Formula, Symmetry, Theory, Elastic modulus [GPa], G-modulus [GPa], Bulk modulus B [GPa]
CuHg2GaS4, I-4, HSE06, 69, 26, 68
Zn5Se4S, I-4, HSE06, 78.4, 30, 65